Within r2SCAN, a C_3≡Si• defect near the interface of SiO₂ on the polar faces of 4H-SiC (0.8 Å into the 4H-SiC from interface 1, the Si face, (0001), of 4H-SiC against SiO2, total charge +1, reaction: Si-H → H in one of that atom's back bonds) (remark: one path at one site in one model; an end point may not be fully relaxed; the same calculation in HSE06 missed its lab check) is found to have an energy of the transition state relative to the neutral passivated site alone and a hole at the valence edge of 4H-SiC of 2.19 eV and an energy of the final state relative to the neutral passivated site alone and a hole at the valence edge of 4H-SiC of 2.11 eV.